DFT results

titanium oxide Ti6O [Cmmm], (010) slab, 12.2 Å film
functional: r2SCAN
mean nearest-neighbour distance: 2.183 Å
geometric slab thickness excluding atomic radii: 10.84 Å
shortest interatomic contact: 2.006 Å

HfS [I41md], (110) surface, 13.1 Å film
functional: r2SCAN
mean nearest-neighbour distance: 2.561 Å
geometric slab thickness excluding atomic radii: 12.29 Å
shortest interatomic contact: 2.472 Å